Simulation summary

Within r²SCAN+rVV10, hexagonal gallium sulfide GaS in P-6m2 is found to have a 4s-projected electron count per Ga site in the occupied bands of 1.0, a gallium 4s band centre (filled states only, valence band top at zero) of -6.97 eV, a 4p-projected electron count per Ga site in the occupied bands of 1.8, a 3p-projected electron count per S site in the occupied bands of 4.5 and a sulfur 3p band centre (filled states only, valence band top at zero) of -3.45 eV.
orthorhombic strontium gallium fluoride SrGaF5 in P212121 was studied in r²SCAN with spin–orbit coupling, where its spin-orbit-induced spin splitting in the valence band equals 1 meV and its spin splitting of the conduction band equals 0.00 meV.
Within r2SCAN, hexagonal BaTiGe3O9 in P-6c2 is found to have a mean Bader effective charge Q_B of Ba of 1.72 e, a mean Bader effective charge Q_B of Ti of 2.43 e, a mean Bader effective charge Q_B of Ge of 2.50 e and a mean Bader effective charge Q_B of O of -1.29 e.
Within r2SCAN, monoclinic AuAs2Te in P2/m is found to have a real relative permittivity (n² − k²) at 633 nm of -25 and an imaginary permittivity ε″ at 633 nm of 17.